Simulation summary

one-shot HSE06 on r²SCAN+rVV10 orbitals and geometries run on a free-standing (010) film of 6 cation layers cut from polar orthorhombic (Pca21) HfO2, polar axis c, with 2 HCl taken up on each face per 26 Å² cell (remark: not checked against measurements; sensitive to the arrangement of H) finished: change in ionisation energy from the bare film (from the bulk band edge, mean of both faces) = 0.91 eV